When the aqueous cleavage of the Si-P bond of SiH2(OH)-PH2 (a cluster model of phosphorus-doped silicon) by HF2⁻ with NH4⁺ (reactants plus 3 explicit H2O, preformed etchant complex conc. 1 M, associative mechanism) is calculated with PBE0-D3(BJ)/SMD//B3LYP-D4 (remark: this method missed its lab check), the Gibbs energy of activation at 25 °C taken as the largest increase from the reactants or any preceding minimum is 53.6 kJ mol⁻¹ and the log10 of the pseudo-first-order Eyring rate constant per bond in s⁻¹ at 25 °C and 1 mol/L preassociated etchant is 3.4.
When an O atom (bonded to 1 In, 1 Ga and 2 Zn; 3.78 Å from the defect) at interstitial H (charge -1; as a hydroxyl; nearest metals Zn at 2.4 Å, Ga at 2.5 Å, Ga at 2.5 Å, Ga at 2.6 Å and Zn at 3.3 Å) in amorphous In-Ga-Zn-O (In:Ga:Zn = 2:1:3) is calculated with LAK on r2SCAN geometries (remark: such values missed their lab check; a learned potential made the glass; metals trap two of the electrons, and in HSE06 such forms are almost never as stable as charge +1; includes a lasting rearrangement of the glass; the sign means little, as η is near 1), the NQCC C_Q for ¹⁷O is -2.19 MHz.
When CH2CCHC(CH2)OH adsorbed on Ni/Si-terminated NiSi(010) (axes b < a < c) is calculated with rev-vdW-DF2 (remark: this method missed its lab check on binding energies), the ΔG_ads (harmonic approximation, 200 °C, 10 Pa) is -1.88 eV, the ΔG_ads (harmonic approximation, 300 °C, 10 Pa) is -1.57 eV and the ΔG_ads (harmonic approximation, 400 °C, 10 Pa) is -1.25 eV.
When gaseous Al(allyl)2 (name: bis(allyl)aluminium) is calculated with binary-encounter-Bethe (BEB) theory on G0W0 levels//ωB97X-D3(BJ) (remark: this method missed its lab check), the maximum total electron ionization cross section σ_max is 20.3 Å².
When La_Al–Y_Al in α-Al2O3 (charge +1, spin 1/2, about C1 symmetry, nucleus: O with 3 Al at 1.87 to 1.97 Å, 1 O at 2.12 Å and 1 Y at 2.51 Å, with the most spin) is calculated with r2SCAN on HSE06 geometries, the oxygen-17 quadrupole coupling constant (QCC) is -6.00 MHz and the N↑ − N↓ in the atom's Voronoi cell is 0.419 electrons.
When antipolar orthorhombic (Pbca) HfO2 with In on 6.25% of the cation sites and compensating vacancies on 1.56% of the O sites (clamped to the polar phase's (001) plane at -2% biaxial strain, in its own lowest orientation, one quasi-random Hf30In2O63 cell) is calculated with r2SCAN+rVV10, the V/N_cation is 33.06 Å^3 and the mean of the two in-plane normal stresses (positive in tension) is 0.2 GPa.
We ran HSE06 on Ge_Y–O_i in cubic Y2O3 (space group Ia-3) (energetically preferred configuration in each charge state) (remark: not checked against measurements) and found that its lowest eigenvalue of the elastic dipole tensor in charge state +1, with the Fermi level at the VBM (positive for lattice expansion) is -7.6 eV, its middle eigenvalue of the elastic dipole tensor, charge state +1, EF at the valence band maximum (positive for lattice expansion) is -6.1 eV and its maximum eigenvalue of the elastic dipole tensor Pij for q = +1 and EF = E_VBM (positive = expansive) is -0.7 eV.
We ran transition-state theory on rev-vdW-DF2//r2SCAN+rVV10 on the reaction H2O(g) → OH* + H* (dissociative adsorption; OH goes to the In atom and H to the P atom) at two top atoms that face each other across a trough (bare In and bare P) on clean (110) surface of InP (in-plane supercell area of 1.47 nm²) (remark: r2SCAN+rVV10 missed its lab check on barriers) and found that its log10 of the reaction rate per free site (s⁻¹) from the gas phase at 1 Torr and 400 °C is 3.4, its log10 of the reaction rate per free site (s⁻¹) from the gas phase at 1 Torr and 550 °C is 3.3, its log10 of the reaction rate per free site (s⁻¹) from the gas phase at 1 Torr and 700 °C is 3.3, its log10 k for the surface reaction of the adsorbed reactant (k in s⁻¹, 400 °C) is 7.9, its log10 k for the surface reaction of the adsorbed reactant (k in s⁻¹, 550 °C) is 8.8 and its log10 k for the surface reaction of the adsorbed reactant (k in s⁻¹, 700 °C) is 9.5.
We ran RPBE on r2SCAN geometries on one impact of a neutral 25 eV Ar atom on hydroxylated monoclinic HfO2 (-111) with terminal and bridging OH densities of 2.3 and 2.3 nm⁻², after substitution of F for OH at 4.6 nm⁻² (at normal incidence onto a 0 K slab, aimed 0.1 Å from the highest Hf, flight line 1.88 Å from F (height 0.6 Å above the top) and 0.10 Å from Hf (depth 0.4 Å below the top)) (remark: not checked against measurements; one trajectory, not a mean; too near zero to tell its sign) and found that its reaction energy for initial slab + free projectile → relaxed slab + outgoing species at rest is -0.02 eV.
When the Si adatom on Si-terminated C11b WSi2(101) (ideal cut, lowest-energy termination) is calculated with r2SCAN (remark: this method missed its lab check on pure metals' adatoms; this ideal face wouldn't be stable in equilibrium), the Em (∥ [010]) is 0.48 eV and the migration energy Em for motion across [010] is 0.56 eV.
We ran PBEsol (partly with r2SCAN force constants) + T-matrix and Boltzmann transport on an Ir_Zn center in zinc indium gallium oxide (ZnInGaO4) (space group R3m) (ordered host, 1×10²⁰ defects per cm³ in charge state +3, excluding free-carrier scattering) (remark: the same calculation in r2SCAN missed its lab check on dopants that give free carriers; the defect's scattering is probably a little low; the real, disordered material conducts heat much less well) and found that its avg. phonon-defect relaxation rate 1/τ_def (f = 0.5 THz) is 0.068 ns⁻¹, its avg. phonon-defect relaxation rate 1/τ_def (f = 1 THz) is 1.4 ns⁻¹, its avg. phonon-defect relaxation rate 1/τ_def (f = 1.5 THz) is 11 ns⁻¹, its avg. phonon-defect relaxation rate 1/τ_def (f = 2 THz) is 82 ns⁻¹, its avg. phonon-defect relaxation rate 1/τ_def (f = 3 THz) is 130 ns⁻¹ and its avg. phonon-defect relaxation rate 1/τ_def (f = 4 THz) is 120 ns⁻¹.
When heavily sulfur-doped 3C-SiC (F-43m, doping concentration 3.0×10²¹ cm⁻³, 6.25% Si-site substitution) (ordered doping, neutral 3m-symmetry centers, lattice parameters constrained to undoped r2SCAN values, excluding spin-orbit coupling) is calculated with LAK on r2SCAN geometries (remark: not checked against measurements; another form is close in energy, and other methods may prefer it), the mean energy of the S s level in the conduction band (above the valence band edge) is 3.07 eV, the bottom of the S s level in the conduction band (above the valence band edge) is 2.75 eV, the top of the S s level in the conduction band (above the valence band edge) is 3.27 eV, the filling of the S s level in the conduction band is 0.0 % and the share on S of the S s level in the conduction band is 29 %.
When a neutral Sn atom on C's site in clean diamond(001)-2×1 (1.01 nm² cell) is calculated with ωB97M-V//r2SCAN+rVV10 (remark: r2SCAN+rVV10 missed its lab check; includes a rearrangement of the surface; its electronic state is in doubt), the segregation energy to the 3rd atomic layer from the 9th, between the dimer rows (negative = energetically favored) is -4.38 eV, the ΔE_seg (L9 → L4, trough site between dimer rows), <0 favourable is -3.16 eV, the ΔE(9→4) under a dimer row, negative when favorable is 2.26 eV and the energy change on moving the atom from the ninth to the sixth layer is -0.17 eV.
We ran r2SCAN-D4/SMD//B3LYP-D4 with no outer waters on the aqueous conversion of [NbO(C2H4NO2)(C2H5NO2)(OH)2] (distorted octahedral, singlet, ligand bound by 1 amine N and 2 carboxyl O, protonated at amine N) to [NbO(C2H4NO2)2(OH)(H2O)] (pentagonal bipyramidal, singlet, ligand bound by 2 amine N and 2 carboxyl O) (balanced by liquid water; ligand, in any protonation state: glycinate) (remark: not checked against measurements) and found that its standard ΔG at 25 °C is 9.2 kJ mol⁻¹.
When zinc at the coincidence-lattice interface of copper (111) with the (0001) face of β-phase Si3N4 (area per solute 0.50 nm², supercell with 9:1 surface cells, rotation angle 0°, in-plane strains in Si3N4 of -0.3% and -0.3%) is calculated with r2SCAN (remark: this method missed its lab check; an idealized interface, with no sites tried inside the Si3N4; the fracture surfaces are metastable; the conductor would break within itself first; holds only for this coverage, as the guest rebuilds the face; includes a transfer of charge that parted faces wouldn't have), the solute-induced change in the work of separation per solute atom in the Rice-Wang model, solute on the Si3N4 side after fracture (negative = embrittling) is -0.74 eV and the change in interfacial work of separation ΔW_sep per area, solute on the Si3N4 side after fracture is -0.24 J m⁻².
We ran HSE06 on r2SCAN geometries on a Ga atom (bonded to 4 O; 3.62 Å from the defect) at an O vacancy (charge 0; the missing O was bonded to 3 Ga; nearest metals Ga at 1.4 Å, Ga at 1.7 Å, Ga at 2.3 Å, Ga at 3.0 Å and Ga at 3.6 Å) in Ga2O3 (amorphous) (remark: such values missed their lab check; a learned potential made the glass) and found that its ⁷¹Ga C_Q is -21.7 MHz.
We ran optB88-vdW//rev-vdW-DF2 on the reaction MoO(acac)2* → MoO(acac)* + acac* on Mo(111) (acac: acetylacetonate) (remark: this method puts whole depositions too far uphill) and found that its energy change of the surface reaction, each species adsorbed on its own is -0.46 eV.
When an O atom (in C5MoO5; bonded to C and Mo) of reacted Mo(CO)6 (split into C5MoO5 (on Ni) and CO (on Ni)) on pristine Ni(111) (surface coverage 1.20 nm⁻²) is calculated with PBEsol ΔSCF on r2SCAN+rVV10 geometries (remark: its lab check passed, but had no case like this; other products may be lower), the EB(O 1s) (EF = 0, calibrated to one experimental line) is 531.19 eV.
When a Pd cluster of 4 atoms on the Si(111) surface, each top Si site bearing a single CH3 (lowest-energy geometry found, no chemical reaction with the support) is calculated with r2SCAN+rVV10 (remark: this method missed its lab check; an atom lies within the surface; the lowest form lies wholly beneath the top layer; this method wrongly makes the bulk metal magnetic; the flat form isn't level), the formation energy per atom with respect to bulk metal is 0.58 eV.
When the band of the skeletal bend at Ti bonded to three Ir and three N (one mode per cell) at the reacting site after the step Ti(NMe2)4 → Ti(NMe2)3* + NMe2* on bare Ir(111) surface (in-plane cell area of 1.0 nm²) is calculated with r2SCAN+rVV10 (remark: not checked against measurements; the product may have lower forms), the IR intensity per cell with the field normal to the surface is 0.6 km/mol.
When the first transition state in the aqueous cleavage of the Si-Si bond of SiH2-Si on an edge of a ten-atom cage cut from silicon and capped with H, as on a (100) face (a cluster model of silicon) by HF2⁻ with NH4⁺ (3 further explicit waters, etchant at 1 mol/L, its parts already together, associative path; at this point: Si-F forms and 2 H transfers) is calculated with ωB97M-V/SMD//B3LYP-D4, the WBI(Si–Si_leaving) is 0.85, the intrinsic atomic orbital partial charge on the central silicon atom is 0.44 e, the IAO atomic charge on the departing Si atom is -0.06 e and the Wiberg bond order of the Si–F bond being formed is 0.19.
When a surface Ge atom (bonded to 3 Si, and to Sn of the adsorbate; 1.5 Å below the adsorbate-free surface's top heavy atom) beside reacted Sn(NMe2)4 (turned into C8H26N4Sn (with H2 from the slab, on Ge)) on Si0.5Ge0.5(100), with OH on each dimer's Si and H on its Ge, on alternate sides of the row (coverage 0.82 per nm²) is calculated with r2SCAN on r2SCAN+rVV10 geometries (remark: one random arrangement of the alloy; other products may be lower), the ground-state Bader charge of Ge is -0.36 e and the QTAIM charge of Ge in the presence of the core hole, including the hole's charge is -0.89 e.
We ran HSE06 on interstitial H near the interface of amorphous Al2O3 on amorphous SiO2 (3.6 Å into the amorphous SiO2 from interface 1, bonded to 1 O at charge +1, bonded to 1 Si at charge -1) (remark: one site in one model; its depth differs with its charge; this method missed its lab check) and found that its (+1/-1) charge transition level above the VBM of amorphous Al2O3 is 3.87 eV, its trap depth below the conduction band of amorphous Al2O3, +1/-1 transition is 1.57 eV, its (+1/-1) charge transition level above the VBM of amorphous SiO2 is 4.38 eV and its trap depth below the conduction band of amorphous SiO2, +1/-1 transition is 3.09 eV.
When an O atom (bonded to 4 Zn; 3.22 Å from the defect) at interstitial H (charge -1; as H on metal; nearest metals Zn at 1.7 Å, Zn at 1.7 Å, Zn at 2.6 Å, Zn at 2.7 Å and Zn at 2.9 Å) in amorphous In-Zn oxide (In:Zn = 1:2) is calculated with LAK on r2SCAN geometries (remark: such values missed their lab check; a learned potential made the glass; usually not the lowest form at this charge; includes a lasting rearrangement of the glass), the NQCC C_Q for ¹⁷O is -1.82 MHz.